Pt2PdAl (space group Fmmm), Ge substituting for Al, 1 in 8; PET-MAD-S 1.6 (machine-learned potential); substitution energy 1.44 eV
Nb5Si3 (pentaniobium trisilicide) (space group Fmmm, orthorhombic), As at the Si position (As_Si) (9-fold site), substitution level 1/12; SevenNet-0 (machine-learned potential); substitution energy 0.45 eV
Sr2Fe3O3S2 (space group Pbam), Cl substituting for S, 1 in 8; PBEsol; substitution energy 0.06 eV
cobalt zinc germanide (Co3Zn2Ge2) (space group R-3m, rhombohedral), Rh at the Co position (Rh_Co) (11-fold site), substitution level 1/12; r2SCAN; substitution energy -0.81 eV
tantalum niobium vanadium nitride (TaNbV2N4) (space group P-6m2, hexagonal), O at the N position (O_N) (next to 3 Ta and 3 V), substitution level 1/16; PBEsol; substitution energy -0.94 eV
intermetallic TiRuAl2 (space group F-43m, cubic), Zr at the Ti position (Zr_Ti), substitution level 1/16; PET-MAD-S 1.6 (machine-learned potential); substitution energy 0.28 eV
intermetallic Ni7Al (space group Fm-3m, cubic), Cd at the Al position (Cd_Al), substitution level 1/4; r²SCAN+rVV10; substitution energy 2.41 eV
Mo3Te4 (space group R-3), Ti substituting for Mo, 1 in 12; vdW-DF2 (remark: doubtful: it includes the strain energy of another functional's geometry); substitution energy -0.68 eV
Ti4C2SbP (space group P-6m2, hexagonal), Sn at the Sb position (Sn_Sb), substitution level 1/4; LDA (remark: doubtful: it includes the strain energy of another functional's geometry); substitution energy -0.25 eV
V2CrB6 (space group P6/mmm), Nb substituting for V, 1 in 12; PBEsol; substitution energy 0.43 eV
intermetallic NbAu3 (space group P4/mmm, tetragonal), Ag at the Au position (Ag_Au) (next to 8 Au and 4 Nb), substitution level 1/24; PBEsol; substitution energy 0.38 eV
Cu3AsS4 (space group P-43m, cubic), Mo at the As position (Mo_As), substitution level 1/4; PET-MAD-S 1.6 (machine-learned potential); substitution energy -1.68 eV